Computed values

non-crystalline Ta2O5 with 4.7 surface OH groups per square nanometer, (benzene)(1,3-cyclohexadiene)ruthenium adsorbed, surface cell area 1.27 nm² by r2SCAN+rVV10 (remark: one patch of a glass that a learned potential made; the slab has a lower form) -> shortest distance from the molecule's Ru to the surface's H 2.64 Å, elongation of the molecule's most stretched Ru-C bond on adsorption 3 %, net Bader charge of the adsorbed molecule 0.08 e
methyl-terminated amorphous SiO2 with residual OH (2.8 Si-CH3 and 1.4 OH per nm²), a model of SiOCH, (benzene)(1,3-cyclohexadiene)ruthenium adsorbed, surface cell area 1.45 nm² by r2SCAN+rVV10 (remark: one patch of a glass that a learned potential made; the slab may have a lower form) -> shortest distance from the molecule's Ru to the surface's H 2.67 Å, net Bader charge of the adsorbed molecule 0.05 e
β-Si3N4(0001) with 6.0 OH and 6.0 NH per nm², bis(ethylcyclopentadienyl)ruthenium adsorbed on a full inhibitor layer of bis(dimethylamino)dimethylsilane (bound by SiMe2(NMe2)2 + H* → SiC4H12N* + C2H7N; 2.0 per nm²), less one molecule per cell,, 1.50 nm² cell by r2SCAN+rVV10 (remark: the slab has a lower form) -> shortest distance from the molecule's Ru to the surface's H 2.57 Å, height of the precursor's Ru above the undisturbed layer's top heavy atom 0.6 Å, net Bader charge of the adsorbed molecule 0.04 e
non-crystalline TiO2 with 4.1 surface OH groups per square nanometer, bis(cyclopentadienyl)ruthenium adsorbed, surface cell area 1.46 nm² by r2SCAN+rVV10 (remark: one patch of a glass that a learned potential made) -> shortest distance from the molecule's Ru to the surface's H 2.48 Å, net Bader charge of the adsorbed molecule 0.09 e